Ag2Au intermetallic in #12 was studied in r2SCAN, where its interband ε_2 at 0.5 eV equals 54, its interband ε_2 at 0.75 eV equals 37, its interband ε_2 at 1 eV equals 14, its interband ε_2 at 1.25 eV equals 6.4, its interband ε_2 at 1.5 eV equals 4.3 and its interband ε_2 at 2 eV equals 2.8.
hafnium titanium nickel germanide (Hf2TiNi4Ge4) in #71 was studied in r2SCAN, where its interband ε_2 at 3 eV equals 13 and its interband ε_2 at 5 eV equals 11.
Within r2SCAN, BaSr2LaIn4 intermetallic in #166 is found to have an interband ε_2 at 0.5 eV of 48, an interband ε_2 at 0.75 eV of 24, an interband ε_2 at 1 eV of 18, an interband ε_2 at 1.25 eV of 19, an interband ε_2 at 1.5 eV of 24 and an interband ε_2 at 2 eV of 19.
Within r2SCAN, BaCu4Al8 in I4/mmm is found to have an interband ε_2 at 3 eV of 17 and an interband ε_2 at 5 eV of 5.9.
Within r2SCAN, ScCoIrAl in F-43m is found to have an interband ε_2 at 3 eV of 8.9 and an interband ε_2 at 5 eV of 12.
Within r2SCAN, Sc3ZrN4 in Cmmm is found to have an interband ε_2 at 3 eV of 4.0 and an interband ε_2 at 5 eV of 5.7.
Within r2SCAN, calcium rhodium indium silicide (Ca2Rh5InSi2) in #127 is found to have an interband ε_2 at 3 eV of 9.4 and an interband ε_2 at 5 eV of 6.9.
Within r2SCAN, PtSc6Se3S2 in C2/m is found to have an interband ε_2 at 3 eV of 3.1 and an interband ε_2 at 5 eV of 8.7.
Y9Mg5Ni4 intermetallic in #123 was studied in r2SCAN, where its interband ε_2 at 3 eV equals 11 and its interband ε_2 at 5 eV equals 4.7.
Hf7Co2Sn2 in Imm2 was studied in r2SCAN, where its interband ε_2 at 0.5 eV equals 49, its interband ε_2 at 0.75 eV equals 35, its interband ε_2 at 1 eV equals 28, its interband ε_2 at 1.25 eV equals 24, its interband ε_2 at 1.5 eV equals 24 and its interband ε_2 at 2 eV equals 19.
Within r2SCAN, Ca2NiAl4Si2 in I4/mmm is found to have an interband ε_2 at 3 eV of 21 and an interband ε_2 at 5 eV of 8.1.
Within r2SCAN, Fe3Co2Ni3 intermetallic in #71 is found to have an interband ε_2 at 3 eV of 16 and an interband ε_2 at 5 eV of 5.1.
Within r2SCAN, Sc4NiPd2Zn in R-3m is found to have an interband ε_2 at 0.5 eV of 53, an interband ε_2 at 0.75 eV of 22, an interband ε_2 at 1 eV of 13, an interband ε_2 at 1.25 eV of 8.7, an interband ε_2 at 1.5 eV of 6.6 and an interband ε_2 at 2 eV of 7.2.
Mg2NbPt9 intermetallic in #123 was studied in r2SCAN, where its interband ε_2 at 3 eV equals 18 and its interband ε_2 at 5 eV equals 6.0.
Ca3Au2Ge3 in Cmcm was studied in r2SCAN, where its interband ε_2 at 3 eV equals 14 and its interband ε_2 at 5 eV equals 5.9.
Ca3Rh2Cu in P4/mmm was studied in r2SCAN, where its interband ε_2 at 0.5 eV equals 63, its interband ε_2 at 0.75 eV equals 64, its interband ε_2 at 1 eV equals 37, its interband ε_2 at 1.25 eV equals 24, its interband ε_2 at 1.5 eV equals 19 and its interband ε_2 at 2 eV equals 11.
Within r2SCAN, yttrium cobalt aluminum germanide (Y3CoAl3Ge2) in #189 is found to have an interband ε_2 at 0.5 eV of 12, an interband ε_2 at 0.75 eV of 5.8, an interband ε_2 at 1 eV of 13, an interband ε_2 at 1.25 eV of 18, an interband ε_2 at 1.5 eV of 22 and an interband ε_2 at 2 eV of 21.
Within r2SCAN, Mg2Rh5B4 in Fmmm is found to have an interband ε_2 at 0.5 eV of 23, an interband ε_2 at 0.75 eV of 27, an interband ε_2 at 1 eV of 26, an interband ε_2 at 1.25 eV of 28, an interband ε_2 at 1.5 eV of 24 and an interband ε_2 at 2 eV of 16.
Within r2SCAN, Ag4ZnIn intermetallic in #123 is found to have an interband ε_2 at 3 eV of 8.4 and an interband ε_2 at 5 eV of 3.0.
Within r2SCAN, Sr3Pt8Sn in R3m is found to have an interband ε_2 at 0.5 eV of 57, an interband ε_2 at 0.75 eV of 42, an interband ε_2 at 1 eV of 36, an interband ε_2 at 1.25 eV of 24, an interband ε_2 at 1.5 eV of 21 and an interband ε_2 at 2 eV of 25.
Within r2SCAN, Fe3Co4Ga intermetallic in #123 is found to have an interband ε_2 at 0.5 eV of 29, an interband ε_2 at 0.75 eV of 15, an interband ε_2 at 1 eV of 13, an interband ε_2 at 1.25 eV of 23, an interband ε_2 at 1.5 eV of 26 and an interband ε_2 at 2 eV of 24.
strontium iron zirconium oxide (Sr2FeZrO6) in #123 was studied in r2SCAN+U, where its interband ε_2 at 0.5 eV equals 2.1, its interband ε_2 at 0.75 eV equals 2.6, its interband ε_2 at 1 eV equals 2.1, its interband ε_2 at 1.25 eV equals 0.84, its interband ε_2 at 1.5 eV equals 1.0 and its interband ε_2 at 2 eV equals 1.6.
Within r2SCAN+rVV10, calcium indium arsenide (CaInAs) in #129 is found to have an interband ε_2 at 0.5 eV of 7.5, an interband ε_2 at 0.75 eV of 11, an interband ε_2 at 1 eV of 12, an interband ε_2 at 1.25 eV of 11, an interband ε_2 at 1.5 eV of 10 and an interband ε_2 at 2 eV of 8.7.
B2C2Ho in #127 was studied in r2SCAN, where its interband ε_2 at 3 eV equals 4.3 and its interband ε_2 at 5 eV equals 4.7.